Computed values

Compound, Symmetry, Method, Volume [Å³ per atom]
B3 Ir1, No. 187, PET-OMat-S (machine-learned potential), 8.6